Relaxed structures from a DFT study of Zr at the coincidence interface of Mo(110) with N-terminated TiN(111)

They can include metastable forms and reference structures, such as a clean host or a free molecule. Learned potentials proposed many of the starting structures, and made any amorphous part.

A periodic cell (Mo82N52Ti39Zr), relaxed in r2SCAN with the first 40 atoms held:
174
Lattice="7.2762 2.5725 0 -1.819 12.8626 0 -0.2757 -3.5504 21.373" pbc="T T T"
Ti 0.015 -1.74 17.378
Ti 2.944 -1.738 17.407
Ti 1.447 0.794 17.412
Ti 4.363 0.821 17.388
Ti 2.827 3.326 17.446
Ti 5.783 3.336 17.439
Ti 4.052 11.103 17.44
Ti -0.108 3.313 17.484
Ti 4.223 5.902 17.507
Ti -0.28 8.522 17.497
Ti 1.272 5.947 17.57
Ti 2.655 8.497 17.606
Ti 5.615 8.504 17.551
N -0.018 -0.075 18.58
N 2.939 -0.001 18.638
N 1.364 2.379 18.619
N 4.292 2.438 18.578
N 1.493 -2.5 18.743
N 5.896 0.07 18.739
N 2.763 4.922 18.721
N 5.657 4.893 18.734
N -0.099 4.889 18.769
N 4.308 7.502 18.804
N 2.532 10.395 18.79
N 5.403 10.395 18.83
N 1.118 7.726 18.938
Mo 1.327 3.854 20.045
Mo 0.167 -1.526 20.117
Mo 2.932 -1.48 20.129
Mo 4.039 3.883 20.07
Mo 5.771 6.43 20.092
Mo 2.882 6.502 20.074
Mo -0.609 1.146 20.228
Mo 2.06 1.147 20.243
Mo 4.737 1.131 20.185
Mo -0.511 8.806 20.2
Mo 3.935 11.397 20.162
Mo 0.17 6.25 20.304
Mo 4.79 8.903 20.287
Mo 2.164 9.014 20.381
Mo 1.464 3.443 1.001
Mo 4.177 3.446 1.031
Mo 6.901 3.443 1.042
Mo 5.996 6.038 0.963
Mo 0.529 6.06 1
Mo 3.25 6.058 0.963
Mo 2.369 8.622 1.016
Mo 5.077 8.64 1.009
Mo 2.339 0.891 1.074
Mo -0.379 8.592 1.095
Mo -1.289 11.187 1.112
Mo 1.446 11.166 1.122
Mo 4.177 11.162 1.107
Mo 3.264 13.774 1.14
Mo -0.37 4.755 3.241
Mo 2.349 4.757 3.246
Mo 0.5 2.185 3.263
Mo 3.227 2.183 3.284
Mo 5.966 2.18 3.295
Mo 5.056 4.757 3.255
Mo 1.466 7.316 3.271
Mo 4.188 7.324 3.25
Mo 0.534 9.88 3.314
Mo 3.273 9.879 3.298
Mo 6.006 9.882 3.289
Mo 5.068 12.45 3.318
Mo -0.399 12.461 3.298
Mo 2.335 12.461 3.314
Mo 2.335 0.887 5.483
Mo 1.427 3.479 5.465
Mo 4.158 3.47 5.479
Mo 6.871 3.469 5.47
Mo 0.532 6.037 5.489
Mo 3.262 6.038 5.493
Mo 5.982 6.045 5.478
Mo -0.382 8.594 5.513
Mo 2.352 8.598 5.503
Mo 5.083 8.604 5.492
Mo -1.309 11.161 5.502
Mo 1.433 11.152 5.498
Mo 4.156 11.165 5.517
Mo 3.239 13.733 5.508
Mo 1.349 -0.508 7.611
Mo 0.515 2.212 7.675
Mo 3.202 2.159 7.675
Mo 5.93 2.154 7.71
Mo -0.321 4.799 7.707
Mo 2.408 4.806 7.702
Mo 5.11 4.785 7.724
Mo 1.492 7.332 7.739
Mo 4.232 7.351 7.725
Mo -1.261 7.315 7.753
Mo 0.506 9.842 7.763
Mo 3.264 9.864 7.761
Mo 2.253 12.426 7.753
Mo 5.002 12.412 7.764
Zr 1.595 0.797 9.994
Mo 4.635 0.807 10.029
Mo 2.906 3.387 10.044
Mo -0.212 8.449 10.039
Mo 2.67 8.442 10.045
Mo -1.64 11.006 10.031
Mo 1.298 11.008 10.012
Mo 4.185 11.033 10.039
Mo 5.823 3.324 10.068
Mo -0.163 3.357 10.06
Mo 1.223 5.883 10.064
Mo 4.168 5.88 10.067
Mo 5.576 8.443 10.051
N 0.066 -0.063 11.309
N 3.061 -0.069 11.308
N 4.352 2.538 11.316
N 1.398 2.558 11.319
N 5.68 5.109 11.332
N -0.198 10.186 11.319
N 2.709 10.171 11.336
N 5.61 10.169 11.345
N 4.158 12.754 11.332
N -0.21 5.077 11.363
N 2.724 5.108 11.363
N 1.231 7.61 11.356
N 4.142 7.618 11.356
Ti 1.524 -0.935 12.536
Ti -0.049 1.67 12.541
Ti 5.866 1.663 12.503
Ti 2.636 11.928 12.528
Ti 2.913 1.674 12.567
Ti 1.326 4.211 12.571
Ti 4.27 4.247 12.583
Ti -0.193 6.769 12.628
Ti 2.728 6.788 12.629
Ti 5.66 6.79 12.612
Ti -1.698 9.329 12.578
Ti 1.232 9.338 12.6
Ti 4.154 9.343 12.61
N 0.064 -1.797 13.738
N 1.458 0.782 13.727
N 4.403 0.777 13.73
N 5.783 3.358 13.733
N -0.114 3.363 13.783
N 2.829 3.369 13.765
N 1.277 5.931 13.819
N 4.215 5.936 13.809
N -0.23 8.482 13.805
N 2.693 8.487 13.822
N 5.619 8.496 13.824
N 1.186 11.062 13.758
N 4.12 11.052 13.786
Ti 0.008 -0.075 14.976
Ti 2.947 -0.089 14.99
Ti 5.877 -0.091 14.997
Ti 1.383 2.482 14.985
Ti 4.337 2.492 14.982
Ti 2.767 5.051 15.034
Ti 5.714 5.054 15.006
Ti -0.282 10.2 15.023
Ti 2.656 10.196 15.049
Ti -0.17 5.053 15.071
Ti 1.239 7.633 15.109
Ti 4.168 7.631 15.095
Ti 5.597 10.197 15.083
N 1.482 -0.926 16.187
N 4.42 -0.925 16.217
N -0.064 1.632 16.209
N 2.882 1.64 16.183
N 5.824 1.647 16.176
N 4.271 4.203 16.239
N 1.32 4.205 16.285
N -0.206 6.769 16.345
N 2.723 6.772 16.344
N 5.662 6.769 16.308
N 4.125 9.342 16.339
N -1.74 9.357 16.251
N 1.204 9.351 16.306

A periodic cell (Mo82N52Ti39Zr), relaxed in r2SCAN with the first 40 atoms held:
174
Lattice="7.2762 2.5725 0 -1.819 12.8626 0 -0.2757 -3.5504 21.373" pbc="T T T"
Ti 0.015 -1.74 17.378
Ti 2.944 -1.738 17.407
Ti 1.447 0.794 17.412
Ti 4.363 0.821 17.388
Ti 2.827 3.326 17.446
Ti 5.783 3.336 17.439
Ti 4.052 11.103 17.44
Ti -0.108 3.313 17.484
Ti 4.223 5.902 17.507
Ti -0.28 8.522 17.497
Ti 1.272 5.947 17.57
Ti 2.655 8.497 17.606
Ti 5.615 8.504 17.551
N -0.018 -0.075 18.58
N 2.939 -0.001 18.638
N 1.364 2.379 18.619
N 4.292 2.438 18.578
N 1.493 -2.5 18.743
N 5.896 0.07 18.739
N 2.763 4.922 18.721
N 5.657 4.893 18.734
N -0.099 4.889 18.769
N 4.308 7.502 18.804
N 2.532 10.395 18.79
N 5.403 10.395 18.83
N 1.118 7.726 18.938
Mo 1.327 3.854 20.045
Mo 0.167 -1.526 20.117
Mo 2.932 -1.48 20.129
Mo 4.039 3.883 20.07
Mo 5.771 6.43 20.092
Mo 2.882 6.502 20.074
Mo -0.609 1.146 20.228
Mo 2.06 1.147 20.243
Mo 4.737 1.131 20.185
Mo -0.511 8.806 20.2
Mo 3.935 11.397 20.162
Mo 0.17 6.25 20.304
Mo 4.79 8.903 20.287
Mo 2.164 9.014 20.381
Mo 1.462 3.443 1.002
Mo 4.175 3.447 1.03
Mo 6.9 3.446 1.041
Mo 5.993 6.039 0.962
Mo 0.526 6.061 0.999
Mo 3.247 6.06 0.963
Mo 2.364 8.622 1.015
Mo 5.074 8.642 1.009
Mo 2.335 0.89 1.071
Mo -0.382 8.596 1.099
Mo -1.291 11.187 1.114
Mo 1.444 11.169 1.124
Mo 4.174 11.16 1.102
Mo 3.264 13.775 1.141
Mo -0.371 4.755 3.243
Mo 2.34 4.758 3.24
Mo 4.183 7.325 3.248
Mo 0.499 2.186 3.267
Mo 3.224 2.182 3.285
Mo 5.961 2.18 3.289
Mo 5.053 4.757 3.253
Mo 1.461 7.32 3.272
Mo 0.532 9.877 3.314
Mo 3.266 9.884 3.302
Mo 6 9.883 3.287
Mo -0.404 12.464 3.297
Mo 2.323 12.456 3.309
Mo 5.069 12.458 3.328
Mo 2.321 0.88 5.505
Mo 1.428 3.473 5.479
Mo 4.14 3.478 5.454
Mo 6.884 3.466 5.472
Mo 0.529 6.036 5.489
Mo 3.25 6.043 5.484
Mo 5.978 6.047 5.475
Mo -0.39 8.597 5.517
Mo 2.346 8.6 5.503
Mo 5.074 8.609 5.491
Mo -1.305 11.155 5.492
Mo 1.409 11.164 5.517
Mo 4.149 11.163 5.512
Mo 3.229 13.736 5.496
Mo 5.899 2.072 7.584
Mo 1.322 -0.43 7.743
Mo 0.506 2.188 7.707
Mo 3.232 2.171 7.708
Mo -0.324 4.809 7.697
Mo 2.392 4.793 7.714
Mo 5.098 4.816 7.664
Mo 1.488 7.337 7.74
Mo 4.218 7.361 7.719
Mo -1.261 7.313 7.754
Mo 0.493 9.856 7.766
Mo 3.251 9.871 7.763
Mo 2.248 12.407 7.75
Mo 5.011 12.409 7.757
Mo 4.531 0.709 10.041
Zr 5.884 3.362 10.001
Mo 2.676 8.448 10.047
Mo -0.217 8.45 10.041
Mo -1.587 11.019 10.007
Mo 4.186 11.034 10.032
Mo 1.305 11.054 10.035
Mo 1.658 0.787 10.071
Mo 2.82 3.309 10.057
Mo -0.089 3.374 10.051
Mo 1.228 5.876 10.059
Mo 4.154 5.929 10.06
Mo 5.579 8.45 10.054
N 0.101 -0.062 11.309
N 3.047 -0.092 11.33
N 1.375 2.544 11.334
N 4.365 2.518 11.315
N 2.731 5.087 11.342
N 5.707 5.12 11.34
N -0.189 10.185 11.327
N 2.711 10.174 11.335
N 5.607 10.177 11.346
N 4.171 12.777 11.3
N -0.21 5.089 11.368
N 1.232 7.607 11.353
N 4.148 7.635 11.364
Ti 1.526 -0.919 12.515
Ti 5.863 1.647 12.537
Ti 2.917 1.678 12.52
Ti -0.036 1.672 12.581
Ti 1.326 4.239 12.601
Ti 4.28 4.233 12.554
Ti -0.196 6.777 12.629
Ti 2.734 6.782 12.614
Ti 5.665 6.77 12.591
Ti -1.695 9.337 12.574
Ti 1.233 9.341 12.599
Ti 4.159 9.338 12.619
Ti 2.655 11.911 12.551
N 0.077 -1.796 13.739
N 1.463 0.777 13.732
N 4.404 0.782 13.727
N 5.786 3.357 13.74
N -0.115 3.37 13.789
N 2.834 3.36 13.758
N 1.281 5.933 13.818
N 4.217 5.932 13.802
N -0.229 8.485 13.806
N 2.695 8.485 13.82
N 5.623 8.496 13.823
N 1.194 11.056 13.766
N 4.118 11.054 13.785
Ti 0.007 -0.081 14.985
Ti 2.951 -0.086 14.98
Ti 5.881 -0.09 15.001
Ti 1.383 2.477 14.986
Ti 4.341 2.497 14.983
Ti 2.77 5.054 15.034
Ti 5.716 5.053 15.005
Ti -0.28 10.198 15.024
Ti -0.167 5.052 15.072
Ti 1.243 7.626 15.1
Ti 4.171 7.633 15.093
Ti 2.663 10.191 15.062
Ti 5.592 10.207 15.08
N 1.487 -0.925 16.187
N 4.421 -0.925 16.217
N -0.063 1.632 16.211
N 2.884 1.64 16.182
N 5.821 1.645 16.178
N 4.271 4.203 16.239
N 1.322 4.206 16.283
N -0.208 6.771 16.342
N 2.725 6.772 16.343
N 5.663 6.769 16.308
N 1.206 9.348 16.304
N 4.13 9.341 16.342
N -1.739 9.359 16.254

A periodic cell (Mo82N52Ti39Zr), relaxed in r2SCAN with the first 40 atoms held:
174
Lattice="7.2762 2.5725 0 -1.819 12.8626 0 -0.2757 -3.5504 21.373" pbc="T T T"
Ti 0.015 -1.74 17.378
Ti 2.944 -1.738 17.407
Ti 1.447 0.794 17.412
Ti 4.363 0.821 17.388
Ti 2.827 3.326 17.446
Ti 5.783 3.336 17.439
Ti 4.052 11.103 17.44
Ti -0.108 3.313 17.484
Ti 4.223 5.902 17.507
Ti -0.28 8.522 17.497
Ti 1.272 5.947 17.57
Ti 2.655 8.497 17.606
Ti 5.615 8.504 17.551
N -0.018 -0.075 18.58
N 2.939 -0.001 18.638
N 1.364 2.379 18.619
N 4.292 2.438 18.578
N 1.493 -2.5 18.743
N 5.896 0.07 18.739
N 2.763 4.922 18.721
N 5.657 4.893 18.734
N -0.099 4.889 18.769
N 4.308 7.502 18.804
N 2.532 10.395 18.79
N 5.403 10.395 18.83
N 1.118 7.726 18.938
Mo 1.327 3.854 20.045
Mo 0.167 -1.526 20.117
Mo 2.932 -1.48 20.129
Mo 4.039 3.883 20.07
Mo 5.771 6.43 20.092
Mo 2.882 6.502 20.074
Mo -0.609 1.146 20.228
Mo 2.06 1.147 20.243
Mo 4.737 1.131 20.185
Mo -0.511 8.806 20.2
Mo 3.935 11.397 20.162
Mo 0.17 6.25 20.304
Mo 4.79 8.903 20.287
Mo 2.164 9.014 20.381
Mo 1.47 3.442 1.002
Mo 4.184 3.447 1.029
Mo 6.907 3.443 1.044
Mo 6.002 6.038 0.963
Mo 0.534 6.06 0.999
Mo 3.257 6.058 0.965
Mo 2.376 8.619 1.012
Mo 5.085 8.641 1.011
Mo 2.344 0.888 1.074
Mo -0.373 8.595 1.099
Mo -1.284 11.186 1.111
Mo 1.452 11.167 1.121
Mo 4.183 11.16 1.104
Mo 3.272 13.775 1.142
Mo -0.357 4.754 3.244
Mo 2.359 4.759 3.241
Mo 0.512 2.189 3.264
Mo 3.237 2.183 3.283
Mo 5.977 2.182 3.293
Mo 5.073 4.755 3.261
Mo 1.478 7.316 3.274
Mo 4.201 7.322 3.25
Mo 0.543 9.875 3.305
Mo 3.283 9.883 3.301
Mo 6.018 9.878 3.285
Mo -0.386 12.462 3.303
Mo 2.348 12.461 3.314
Mo 5.086 12.457 3.324
Mo 2.336 0.891 5.481
Mo 1.447 3.479 5.469
Mo 4.171 3.482 5.463
Mo 6.9 3.463 5.495
Mo 0.554 6.035 5.489
Mo 3.278 6.042 5.494
Mo 6.004 6.042 5.488
Mo -0.364 8.598 5.513
Mo 2.37 8.597 5.5
Mo 5.101 8.603 5.495
Mo -1.289 11.158 5.507
Mo 1.442 11.164 5.513
Mo 4.184 11.154 5.502
Mo 3.259 13.742 5.489
Mo 2.278 12.365 7.643
Mo 1.377 -0.434 7.728
Mo 0.567 2.205 7.718
Mo 3.232 2.175 7.663
Mo 5.935 2.153 7.674
Mo -0.291 4.794 7.71
Mo 2.431 4.799 7.711
Mo 5.145 4.802 7.715
Mo 1.505 7.334 7.738
Mo 4.249 7.349 7.725
Mo -1.237 7.306 7.754
Mo 0.507 9.846 7.764
Mo 3.287 9.854 7.761
Mo 5.028 12.426 7.755
Zr 4.542 0.804 9.995
Mo 5.906 3.397 10.048
Mo 2.67 8.442 10.042
Mo 5.568 8.44 10.048
Mo -0.211 8.453 10.043
Mo 1.259 11.006 10.032
Mo 4.179 10.998 10.021
Mo -1.54 11.085 10.005
Mo 1.525 0.776 10.066
Mo -0.163 3.31 10.065
Mo 2.805 3.353 10.06
Mo 1.221 5.877 10.057
Mo 4.159 5.892 10.071
N 0.049 -0.054 11.306
N 3.015 -0.077 11.312
N 1.356 2.553 11.321
N 4.366 2.564 11.304
N -0.207 10.172 11.343
N 2.7 10.171 11.329
N 5.609 10.167 11.345
N 4.172 12.779 11.319
N -0.217 5.062 11.353
N 2.722 5.091 11.356
N 5.665 5.123 11.351
N 1.232 7.602 11.353
N 4.137 7.624 11.358
Ti 1.529 -0.917 12.506
Ti 2.892 1.671 12.529
Ti 2.636 11.913 12.54
Ti -0.064 1.681 12.56
Ti 5.857 1.662 12.559
Ti 1.314 4.237 12.598
Ti 4.263 4.218 12.554
Ti -0.201 6.774 12.62
Ti 2.729 6.78 12.626
Ti 5.651 6.794 12.622
Ti -1.721 9.348 12.555
Ti 1.225 9.333 12.603
Ti 4.151 9.34 12.611
N 0.064 -1.802 13.743
N 1.45 0.783 13.722
N 4.395 0.783 13.726
N 5.774 3.368 13.743
N -0.122 3.366 13.79
N 2.827 3.362 13.759
N 1.271 5.933 13.82
N 4.208 5.935 13.81
N -0.231 8.481 13.805
N 2.69 8.486 13.82
N 5.616 8.497 13.823
N 1.173 11.06 13.758
N 4.111 11.057 13.779
Ti 0.003 -0.08 14.977
Ti 2.948 -0.085 14.982
Ti 5.872 -0.094 15.006
Ti 1.379 2.482 14.985
Ti 4.333 2.498 14.986
Ti 2.762 5.054 15.035
Ti 5.709 5.052 15.005
Ti -0.289 10.199 15.022
Ti -0.175 5.054 15.074
Ti 1.244 7.623 15.108
Ti 4.163 7.641 15.103
Ti 2.652 10.197 15.05
Ti 5.59 10.202 15.07
N 1.483 -0.924 16.184
N 4.415 -0.926 16.218
N -0.066 1.633 16.21
N 2.879 1.64 16.182
N 5.821 1.646 16.177
N 4.268 4.204 16.241
N 1.318 4.205 16.284
N -0.21 6.771 16.342
N 2.724 6.772 16.347
N 5.66 6.77 16.309
N 1.203 9.348 16.302
N 4.123 9.346 16.342
N -1.742 9.357 16.251

A periodic cell (Mo82N52Ti39Zr), relaxed in r2SCAN with the first 40 atoms held:
174
Lattice="7.2762 2.5725 0 -1.819 12.8626 0 -0.2757 -3.5504 21.373" pbc="T T T"
Ti 0.015 -1.74 17.378
Ti 2.944 -1.738 17.407
Ti 1.447 0.794 17.412
Ti 4.363 0.821 17.388
Ti 2.827 3.326 17.446
Ti 5.783 3.336 17.439
Ti 4.052 11.103 17.44
Ti -0.108 3.313 17.484
Ti 4.223 5.902 17.507
Ti -0.28 8.522 17.497
Ti 1.272 5.947 17.57
Ti 2.655 8.497 17.606
Ti 5.615 8.504 17.551
N -0.018 -0.075 18.58
N 2.939 -0.001 18.638
N 1.364 2.379 18.619
N 4.292 2.438 18.578
N 1.493 -2.5 18.743
N 5.896 0.07 18.739
N 2.763 4.922 18.721
N 5.657 4.893 18.734
N -0.099 4.889 18.769
N 4.308 7.502 18.804
N 2.532 10.395 18.79
N 5.403 10.395 18.83
N 1.118 7.726 18.938
Mo 1.327 3.854 20.045
Mo 0.167 -1.526 20.117
Mo 2.932 -1.48 20.129
Mo 4.039 3.883 20.07
Mo 5.771 6.43 20.092
Mo 2.882 6.502 20.074
Mo -0.609 1.146 20.228
Mo 2.06 1.147 20.243
Mo 4.737 1.131 20.185
Mo -0.511 8.806 20.2
Mo 3.935 11.397 20.162
Mo 0.17 6.25 20.304
Mo 4.79 8.903 20.287
Mo 2.164 9.014 20.381
Mo 1.474 3.443 1.001
Mo 4.188 3.445 1.031
Mo 6.912 3.444 1.041
Mo 6.007 6.037 0.966
Mo 0.54 6.06 1.001
Mo 3.26 6.058 0.962
Mo 2.38 8.622 1.015
Mo 5.09 8.638 1.007
Mo 2.348 0.889 1.075
Mo -0.368 8.593 1.097
Mo -1.279 11.187 1.114
Mo 1.455 11.166 1.119
Mo 4.188 11.161 1.103
Mo 3.276 13.772 1.142
Mo -0.347 4.753 3.244
Mo 2.367 4.758 3.244
Mo 0.525 2.184 3.272
Mo 3.246 2.188 3.28
Mo 5.985 2.183 3.292
Mo 5.08 4.758 3.254
Mo 1.487 7.314 3.27
Mo 4.21 7.322 3.251
Mo 0.555 9.88 3.309
Mo 3.289 9.879 3.291
Mo 6.024 9.882 3.289
Mo -0.379 12.464 3.3
Mo 2.356 12.461 3.319
Mo 5.095 12.457 3.325
Mo 2.359 0.884 5.508
Mo 1.461 3.475 5.478
Mo 4.184 3.481 5.464
Mo 6.907 3.476 5.479
Mo 0.565 6.035 5.49
Mo 3.293 6.039 5.493
Mo 6.014 6.043 5.489
Mo -0.345 8.587 5.503
Mo 2.384 8.6 5.497
Mo 5.112 8.603 5.492
Mo -1.278 11.165 5.491
Mo 1.455 11.156 5.509
Mo 4.189 11.168 5.52
Mo 3.257 13.747 5.488
Mo 1.399 -0.423 7.688
Mo 0.58 2.216 7.715
Mo 3.278 2.183 7.694
Mo 5.951 2.156 7.667
Mo -0.281 4.792 7.709
Mo 2.449 4.799 7.71
Mo 5.162 4.79 7.728
Mo 1.523 7.326 7.736
Mo 4.258 7.349 7.722
Mo 2.296 12.422 7.746
Mo 5.032 12.382 7.671
Mo -1.22 7.298 7.755
Mo 0.531 9.855 7.752
Mo 3.283 9.855 7.757
Mo 1.627 0.831 10.043
Mo 4.482 0.787 10.048
Mo -0.215 8.415 10.028
Mo 2.675 8.441 10.045
Mo 5.562 8.435 10.044
Mo 4.148 10.993 10.033
Zr -1.632 11.087 10.002
Mo 1.348 11.064 10.007
Mo -0.165 3.324 10.068
Mo 2.813 3.301 10.059
Mo 5.804 3.354 10.075
Mo 1.212 5.872 10.054
Mo 4.162 5.884 10.064
N 3.011 -0.076 11.306
N 0.064 -0.016 11.303
N 1.345 2.56 11.332
N 4.331 2.553 11.308
N 2.718 5.075 11.345
N 5.667 5.109 11.345
N -0.189 10.188 11.339
N 5.599 10.161 11.338
N 4.122 12.768 11.322
N -0.223 5.067 11.354
N 1.234 7.596 11.353
N 4.138 7.614 11.357
N 2.699 10.158 11.35
Ti -0.07 1.653 12.533
Ti 2.882 1.68 12.535
Ti 5.832 1.657 12.528
Ti 2.642 11.929 12.521
Ti 1.515 -0.917 12.557
Ti 1.307 4.236 12.602
Ti 4.252 4.249 12.584
Ti -0.203 6.769 12.621
Ti 2.722 6.784 12.619
Ti 5.652 6.787 12.618
Ti -1.713 9.334 12.56
Ti 1.205 9.349 12.58
Ti 4.147 9.335 12.616
N 0.055 -1.796 13.738
N 1.445 0.793 13.731
N 4.386 0.782 13.723
N 5.773 3.361 13.737
N -0.126 3.366 13.791
N 2.82 3.363 13.765
N 1.269 5.932 13.819
N 4.204 5.935 13.811
N -0.239 8.485 13.799
N 2.69 8.484 13.821
N 5.614 8.495 13.823
N 1.175 11.055 13.763
N 4.101 11.055 13.779
Ti 0 -0.074 14.982
Ti 2.945 -0.089 14.983
Ti 5.874 -0.091 14.998
Ti 1.375 2.48 14.985
Ti 4.331 2.496 14.984
Ti 2.757 5.055 15.037
Ti 5.706 5.054 15.006
Ti -0.293 10.196 15.028
Ti -0.178 5.062 15.08
Ti 1.238 7.626 15.097
Ti 4.168 7.625 15.099
Ti 2.647 10.193 15.053
Ti 5.587 10.201 15.074
N 1.481 -0.925 16.185
N 4.417 -0.926 16.215
N -0.069 1.633 16.212
N 2.877 1.64 16.182
N 5.818 1.646 16.176
N 4.266 4.203 16.24
N 1.316 4.205 16.285
N -0.211 6.774 16.344
N 2.721 6.773 16.345
N 5.661 6.769 16.312
N 1.199 9.348 16.302
N 4.122 9.342 16.337
N -1.745 9.355 16.252

A periodic cell (Mo82N52Ti39Zr), relaxed in r2SCAN with the first 40 atoms held:
174
Lattice="7.2762 2.5725 0 -1.819 12.8626 0 -0.2757 -3.5504 21.373" pbc="T T T"
Ti 0.015 -1.74 17.378
Ti 2.944 -1.738 17.407
Ti 1.447 0.794 17.412
Ti 4.363 0.821 17.388
Ti 2.827 3.326 17.446
Ti 5.783 3.336 17.439
Ti 4.052 11.103 17.44
Ti -0.108 3.313 17.484
Ti 4.223 5.902 17.507
Ti -0.28 8.522 17.497
Ti 1.272 5.947 17.57
Ti 2.655 8.497 17.606
Ti 5.615 8.504 17.551
N -0.018 -0.075 18.58
N 2.939 -0.001 18.638
N 1.364 2.379 18.619
N 4.292 2.438 18.578
N 1.493 -2.5 18.743
N 5.896 0.07 18.739
N 2.763 4.922 18.721
N 5.657 4.893 18.734
N -0.099 4.889 18.769
N 4.308 7.502 18.804
N 2.532 10.395 18.79
N 5.403 10.395 18.83
N 1.118 7.726 18.938
Mo 1.327 3.854 20.045
Mo 0.167 -1.526 20.117
Mo 2.932 -1.48 20.129
Mo 4.039 3.883 20.07
Mo 5.771 6.43 20.092
Mo 2.882 6.502 20.074
Mo -0.609 1.146 20.228
Mo 2.06 1.147 20.243
Mo 4.737 1.131 20.185
Mo -0.511 8.806 20.2
Mo 3.935 11.397 20.162
Mo 0.17 6.25 20.304
Mo 4.79 8.903 20.287
Mo 2.164 9.014 20.381
Mo 1.461 3.442 1.001
Mo 4.176 3.447 1.028
Mo 6.897 3.444 1.039
Mo 5.994 6.038 0.961
Mo 0.524 6.063 0.999
Mo 3.246 6.059 0.963
Mo 2.363 8.623 1.014
Mo 5.072 8.641 1.01
Mo 2.336 0.889 1.072
Mo -0.386 8.595 1.098
Mo -1.292 11.188 1.114
Mo 1.441 11.166 1.12
Mo 4.172 11.163 1.106
Mo 3.263 13.773 1.142
Mo -0.378 4.753 3.239
Mo 2.339 4.758 3.237
Mo 4.184 7.325 3.246
Mo 0.496 2.182 3.265
Mo 3.219 2.179 3.278
Mo 5.958 2.181 3.289
Mo 5.052 4.756 3.258
Mo 1.458 7.318 3.27
Mo 0.527 9.88 3.316
Mo 3.264 9.883 3.3
Mo 5.998 9.884 3.287
Mo -0.414 12.456 3.296
Mo 2.328 12.46 3.317
Mo 5.068 12.452 3.329
Mo 2.315 0.878 5.485
Mo 1.41 3.473 5.453
Mo 4.154 3.469 5.455
Mo 6.867 3.459 5.496
Mo 0.519 6.038 5.479
Mo 3.252 6.04 5.483
Mo 5.978 6.041 5.484
Mo -0.392 8.596 5.518
Mo 2.342 8.601 5.5
Mo 5.075 8.603 5.492
Mo -1.33 11.16 5.51
Mo 1.41 11.159 5.508
Mo 4.147 11.163 5.519
Mo 3.238 13.729 5.49
Mo 3.18 2.082 7.58
Mo 2.402 4.832 7.635
Mo 1.332 -0.457 7.724
Mo 5.874 2.147 7.722
Mo 0.525 2.187 7.719
Mo -0.324 4.783 7.708
Mo 5.08 4.771 7.73
Mo 1.482 7.344 7.735
Mo 4.224 7.367 7.713
Mo 2.257 12.403 7.739
Mo -1.258 7.313 7.757
Mo 0.484 9.858 7.766
Mo 3.258 9.867 7.761
Mo 5.002 12.422 7.766
Mo 1.576 0.693 10.048
Mo 4.6 0.743 10.017
Zr 2.878 3.359 10.008
Mo 5.576 8.441 10.047
Mo -0.209 8.457 10.042
Mo 2.678 8.457 10.05
Mo 4.179 11.028 10.031
Mo -1.58 11.079 10.032
Mo 1.306 11.054 10.018
Mo -0.166 3.315 10.061
Mo 5.929 3.333 10.096
Mo 1.202 5.925 10.05
Mo 4.224 5.932 10.067
N 0.091 -0.068 11.332
N 3.061 -0.065 11.285
N 1.383 2.517 11.334
N 4.397 2.516 11.319
N -0.212 5.068 11.348
N -0.187 10.191 11.321
N 2.707 10.185 11.334
N 5.608 10.174 11.342
N 4.181 12.773 11.309
N 2.749 5.108 11.361
N 5.691 5.104 11.355
N 1.237 7.623 11.361
N 4.146 7.643 11.37
Ti 1.538 -0.933 12.537
Ti -0.033 1.684 12.549
Ti 2.915 1.669 12.545
Ti 5.857 1.661 12.511
Ti 2.655 11.92 12.544
Ti 1.334 4.228 12.574
Ti 4.288 4.235 12.597
Ti -0.193 6.771 12.616
Ti 2.734 6.766 12.602
Ti 5.663 6.796 12.62
Ti -1.695 9.34 12.571
Ti 1.237 9.339 12.606
Ti 4.156 9.346 12.617
N 0.082 -1.8 13.745
N 1.465 0.783 13.729
N 4.414 0.781 13.726
N 5.79 3.351 13.745
N -0.11 3.364 13.786
N 2.836 3.36 13.764
N 1.28 5.931 13.814
N 4.216 5.937 13.808
N -0.227 8.484 13.803
N 2.697 8.488 13.821
N 5.625 8.498 13.823
N 1.19 11.061 13.762
N 4.118 11.057 13.784
Ti 0.011 -0.078 14.977
Ti 2.955 -0.085 14.984
Ti 5.885 -0.092 15.001
Ti 1.389 2.482 14.987
Ti 4.34 2.49 14.99
Ti 2.77 5.053 15.033
Ti 5.715 5.051 15.009
Ti -0.273 10.195 15.034
Ti -0.166 5.052 15.072
Ti 1.244 7.629 15.1
Ti 4.171 7.633 15.096
Ti 2.656 10.201 15.055
Ti 5.594 10.201 15.073
N 1.487 -0.925 16.186
N 4.423 -0.922 16.219
N -0.062 1.632 16.21
N 2.882 1.639 16.185
N 5.826 1.646 16.178
N 4.272 4.203 16.241
N 1.322 4.206 16.284
N -0.207 6.77 16.341
N 2.724 6.772 16.344
N 5.664 6.771 16.308
N 1.21 9.347 16.307
N 4.127 9.343 16.339
N -1.736 9.357 16.252
